TiWP2 (P-6m2) | Meep, on r2SCAN | wire-grid PER at 365 nm 30.3 dB | wire-grid transmission for the passed polarisation at 365 nm 65 %
CaAu2O4 (I41/a) | r2SCANh | high-frequency relative permittivity 5.71 | frequency of the softest optical mode at the Brillouin-zone center 109 cm⁻¹ | maximum zone-center phonon frequency with LO-TO splitting 703 cm⁻¹
AgZn2AlTe4 (I-42m) | AMSET without the carriers' screening of phonons (r2SCAN's bands fitted to HSE06's, with spin-orbit coupling) | AMSET hole drift mobility at T = 600 K 35 cm2/V·s | AMSET power factor S²σ at optimal hole doping at 600 K 14.9 μW/(cm K²) | S (AMSET, p = 10¹⁹ cm⁻³, T = 600 K) 372 μV K⁻¹ | p-type zT_max at 600 K for an assumed κ_lat 0.59 | hole mobility μh at 600 K along the second-highest-mobility axis (AMSET) 34 cm2/V·s | hole POP scattering rate at 600 K (undoped crystal) 82.5 per ps
CdSc2O4 (Fd-3m) | HSE06 | computed minimum direct energy gap 4.49 eV | bandgap calculated with spin–orbit coupling (SOC) 4.48 eV